Calculated properties

compound	symmetry	case	functional	remark	result
GdNi₂P₂	#139	ε_[100] = +1.6%, uniaxial	PBEsol+DMFT	4f levels left out	computed bandgap energy 0.0 eV
PbIn₂Te₄	#97	-	hybrid DFT (HSE06)	-	me* 0.16 m_0
Sr₃Al₂Ge₂	#71	biaxially strained by -1.5% in the (100) plane	DFT (r2SCAN)	-	lattice parameter along the a axis 4.256 Å; cell parameter along the b axis 4.798 Å; lattice parameter c 18.94 Å; ρ_calc 3.968 g/cm3; average nearest-neighbor distance 2.879 Å; shortest Sr nearest-neighbour distance 3.286 Å
Ge₂SSe	#31	-	MS2	doubtful	me* 0.57 m_0
Ta2GaSe2	R-3m	-	r2SCAN+D3(BJ)	-	ρ_calc 10.05 g/cm3; average nearest-neighbor distance 2.587 Å; lattice parameter along the a axis 3.262 Å; lattice parameter c 31.71 Å; average distance from the Ga site to its 6 nearest neighbors 2.770 Å
CaCoGe	#129	under 6 GPa pressure	PET-OMAD-S (machine-learned potential)	-	C44 38.62 GPa; ν (Hill average) 0.288; vL (polycrystal) 5.294 km/s; vt (polycrystal) 2.890 km/s; Debye temperature derived from elastic moduli 374.1 K
Sc3SiS2	Immm	+0.5% biaxial strain in the (001) plane	DFT (r2SCAN)	-	mean atomic volume 19 Å³ per atom
Ca8Zn6CdSn	Cmmm	-	PET-OMat-S (machine-learned potential)	-	lowest optical phonon frequency at Γ (imaginary shown as negative) 38.90 cm⁻¹
AuNi4	Immm	-	EAM (force field)	-	Voigt–Reuss–Hill shear modulus 49.00 GPa; polycrystalline Young's modulus (Hill) 132.1 GPa; ν (Hill average) 0.348; vL (polycrystal) 4.219 km/s; vt (polycrystal) 2.038 km/s; Debye temperature derived from elastic moduli 296.6 K
SrVF₆	#12	in the SrMoF₆ lattice	hybrid DFT (HSE06)	-	computed bandgap energy 3.4 eV
BaCaMg4Bi4	Cmmm	-	PET-OMAD-S (machine-learned potential)	-	heat of formation -0.5 eV per atom
C₂₆H₁₆Se₂	#14	-	HSE06+D3	-	average distance from the Se site to its 2 nearest neighbors 1.881 Å
SrNiSeO₆	#149	in the SrNiTeO₆ lattice	GW (G0W0@PBE)	-	computed bandgap energy 2.1 eV
Ni₇PdIn₄	#187	-	MACE-MPA-0 (machine-learned potential)	without LO-TO splitting	ω_max(Γ) 234 cm⁻¹
CaPt₂ZnGe	#129	-	DFT-LDA	-	average DOS within approximately ±0.2 eV of the Fermi level 0.490 states/eV per atom
Ca3Mg6Sb2NAs3	P31m	-	TPSS	-	hole conductivity effective mass (directional harmonic mean) 0.395 m_0
FeGaAl	Pmmm	-	DFT-LDA	-	computed bandgap energy 0.0 eV
GeSc₂HfO₆	#187	-	vdW-DF3-opt1	-	mean atomic volume 13 Å³ per atom
WNi₄Ag₃	#139	-	PET-OMat-S (machine-learned potential)	-	Voigt–Reuss–Hill shear modulus 51.55 GPa; polycrystalline Young's modulus (Hill) 139.1 GPa; C11 211.5 GPa; C12 114.4 GPa; C13 138.6 GPa; C33 174.5 GPa
Si₂H₂Cl₄	#14	-	DFT-LDA	-	mean atomic volume 20 Å³ per atom
SrCu₂O₃	#59	ε_[001] = -3%, uniaxial	hybrid DFT (HSE06)	-	computed bandgap energy 0.0 eV
V₃Mn₂ReCo₃Pt₃	#2	biaxially strained by -1.5% in the (100) plane	PBEsol+DMFT	-	computed bandgap energy 0.0 eV
Zr₃Ta₃Si₄	#38	-	optB88-vdW	-	average DOS within approximately ±0.2 eV of the Fermi level 0.333 states/eV per atom
Na3NbSe2Te2	Fmm2	-	PBEsol+D3(BJ)	-	heat of formation -0.7 eV per atom